Simulation summary

r²SCAN predicts that tetragonal NbRuSi (space group P4/nmm) (in the NbCoSi lattice) has a calculated band gap of 0.0 eV. In the lab, unstrained NbRuSi (TiFeSi type, oI36, Ima2) shows a band gap of 0 eV (a metal, no gap).
GGA-PBEsol gives trigonal SnGe6C (space group P3m1) (under uniaxial strain of +1.5% in the [0001] direction) a lowest optical phonon at the zone centre (negative if imaginary) of 40.67 cm⁻¹.
ωB97X predicts that orthorhombic Mg2OS (space group Pmmn) (under 4 GPa pressure) has a calculated smallest direct gap of 9.428 eV.
MS-PBEl gives TiB (space group P21/m) a density of states within about 0.4 eV of the Fermi level of 0.527 states/eV per atom.
r²SCAN predicts that rhombohedral TlPF6 (space group R-3m) ((0001) in-plane biaxial strain of +1.6%) has a lowest optical phonon at the zone centre (negative if imaginary) of -32.91 cm⁻¹, a mean electronic relative permittivity of 2.189, a long-wavelength refractive index (mean over directions) of 1.480 and a birefringence (extraordinary less ordinary index) of 0.036.
r²SCAN gives InB4P3As2 (space group R3m) (at 6 GPa) a density of states within about 0.2 eV of the Fermi level of 0.141 states/eV per atom.
GGA-PBEsol gives Sr4O2IBr3 (space group Cm) a calculated band gap of 3.4 eV.
PET-OMat-S (machine-learned potential) predicts that tetragonal TaRh2Ga (space group I4/mmm) (remark: without LO-TO splitting) has a highest zone-center phonon frequency of 205 cm-1.
GGA-PBEsol predicts that trigonal ScAl5N6 (space group P31m) has a volume of 11 Å³/atom.
MACE-MPA-0+D3(BJ) (machine-learned potential) gives trigonal BaRhO6I (space group P312) ([11-20], [0001] shear strain component = +2.25%) an energy relative to the unstrained cell of 0.757 meV/atom and a shear stress of 0.678 GPa.
r²SCAN gives rhombohedral GaBAs2 (space group R3m) ((10-10) in-plane biaxial strain of +1%) a lattice constant c of 18.59 Å, a density of 5.191 g/cm³, a mean distance to the nearest neighbour of 2.186 Å, a shortest distance from B to its first shell of neighbours of 2.082 Å, a longest distance from B to its first shell of neighbours of 2.248 Å and a strain normal to the (10-10) plane of -0.467 %.
optB88-vdW gives HfZr3C2N2 (space group Cmmm) a density of states within about 0.2 eV of the Fermi level of 0.260 states/eV per atom.
r²SCAN predicts that wurtzite BeTe (under 1 GPa pressure) has a lattice constant a of 3.967 Å, a lattice constant c of 6.556 Å, a density of 5.078 g/cm³, a mean distance to the nearest neighbour of 2.436 Å, a shortest distance from Be to its first shell of neighbours of 2.436 Å and a longest distance from Be to its first shell of neighbours of 2.447 Å. As measured, BeTe (zincblende, F-43m) at ambient pressure has a density of 5.09 g/cm³ (calculated (X-ray) density).
SevenNet-l3i5 (machine-learned potential) gives cubic ScIr2Ga (space group Fm-3m) ((110)-plane biaxial strain: +2%, cell clamped out of plane) a lowest optical phonon at the zone centre (negative if imaginary) of 92.26 cm⁻¹.
r²SCAN gives monoclinic In2Al2N3As (space group Pm) ((001) in-plane biaxial strain of -1%) a volume of 15 Å³/atom.
r2SCAN+SOC gives tetragonal TiIrRh2 (space group P4/mmm) a density of states within about 0.4 eV of the Fermi level of 0.790 states/eV per atom.